First-principles data

an O vacancy near the interface of Al2O3 on In-terminated InAs(001), 0.4 Å into the amorphous Al2O3 from interface 1, the upper cation-terminated (001) face of InAs against Al2O3, total charge 0, reaction: the O vacancy + H2 → 2 H on its cations; HISS (remark: one path at one site in one model; the H2 is bound to the site; an end point may not be fully relaxed; may include a change elsewhere in the stack; not checked against measurements); reverse energy barrier: 1.14 eV
Co(CH3CH(CH3)NC(CH2)NCH(CH3)CH3)(iPr-amd) adsorbed on Co/Si-terminated CoSi2(110), iPr-amd: N,N'-diisopropylacetamidinate; r²SCAN+rVV10//rev-vdW-DF2 (remark: the same calculation in rev-vdW-DF2 missed its lab check); formation energy w.r.t. Co(s) + CH4(g) + NH3(g) + H2(g): 14.26 eV
fluorinated (001)-oriented m-HfO2 slab with 7.6 bridge-bonded F atoms per nm², reacted NF3 (split into NO (with O from the slab, with no bond to the surface) and 3 × F (on Hf)), areal coverage of 0.95 per square nanometer; r²SCAN on r²SCAN+rVV10 geometries (remark: one of several forms of this termination; the surface is metastable, as it has a lower form; other products may be lower); change in the vacuum energy level from the adsorbate-free to the adsorbate-covered surface: -0.49 eV
OH-terminated m-ZrO2(-111) (4.5 bridging OH nm⁻²), surface Zr atom (bonded to 6 O, and to I of the adsorbate; 1.5 Å below the adsorbate-free surface's top heavy atom) beside intact adsorbed SiH2I2, areal coverage of 0.75 per square nanometer; PBEsol ΔSCF on r²SCAN+rVV10 geometries (remark: its lab check passed, but had no case like this; its calibration, in a metal, may not carry over; at best metastable, as a reacted form is lower; a bond of the surface opens; less sure for a transition metal in a compound); Zr 3d5/2 core ionization energy (relative to the vacuum level of the surface with no adsorbate, calibrated using one experimental peak): 185.84 eV